Task: estimate the HSE06@PBE result for AlGaIn2N4 in P3m1 (P3m1-type order, 30% pairs of dissimilar atoms).
Answer: theoretical band gap 1.51 eV

Task: estimate the GW (G₀W₀@PBE) result for KI in P63/mmc (at 3 GPa).
Answer: theoretical band gap 6.08 eV
Measurements on KI (Fm-3m) at ambient pressure find a band gap of 6.3 eV.